Calculated properties

crystal	space group	system	functional	result
Ag₅Ga₄	I4/mmm	-	GGA-PBEsol	density of states within about 0.2 eV of the Fermi energy 0.308 states/eV per atom
FeTiO₃ (iron(II) titanate)	Pnma	on the lattice of CdTiO3	r2SCAN meta-GGA	⟨d_NN⟩ 2.025 angstrom; mean bond length between the Fe site and its 8 nearest neighbours 2.443 angstrom
Co₄Ga	I4/m	spins ferromagnetic	PBEsol+SOC	net magnetization 1.04 μB per atom
Sr₃SiO	Pnma	-2.4% biaxial strain in the (001) plane	r2SCAN meta-GGA	electron effective mass m* 0.17 m_e
CdHgS2	R3m	+0.75% biaxial strain in the (10-10) plane	r2SCAN meta-GGA	calculated lowest direct bandgap 0.471 eV
B1 beryllium oxide	-	-	HSE06 hybrid DFT	electron effective mass m* 0.43 m_e
LiIBr₂	P6₃/mmc	-	WC	E_form -1.05 eV per atom
gamma′-tetracobalt nitride	-	+2% uniaxial strain along [001], other dimensions held	SCAN	calculated band-gap energy 0.00 eV
Mo₈Ir	I4/mmm	-	r2SCAN meta-GGA	E_form 0.05 eV per atom
CaSn₂Cu₃O₆	P4mm	-	rev-vdW-DF2	density of states within about 0.4 eV of the Fermi energy 0.393 states/eV per atom
BaSrScSbO₆	R3	-	r2SCAN meta-GGA	E_form -3.00 eV per atom
Hf₃V₂C₃N₂	I4/mmm	on the lattice of Hf3Nb2C3N2	r2SCAN meta-GGA	K_0 192 GPa